DFT results

r2SCAN predicts that an O atom (bonded to 2 Ga and 2 Zn; 2.82 Å from the defect) at an O vacancy (charge +2; the missing O was bonded to 1 Ga and 2 Zn; nearest metals Ga at 2.0 Å, Zn at 2.1 Å, Zn at 2.7 Å, Ga at 3.1 Å and Ga at 3.1 Å) in amorphous InGaZnO$_4$ quenched at 3 K/ps (remark: such values missed their lab check; a learned potential made the glass; the structure isn't a minimum in HSE06; includes a lasting rearrangement of the glass) has a NQCC C_Q for ¹⁷O of -2.71 MHz and an electric-field-gradient (EFG) asymmetry η of 0.47.